{"formula": "Hg3PbF8", "sg": "Pm-3m", "xc": "DFT (LDA)", "remark": "doubtful: the cell and its end members may not have kept one structure", "enthalpy of mixing ΔH_mix from the Fm-3m end members PbF2 and HgF2 [meV per atom]": -11.83}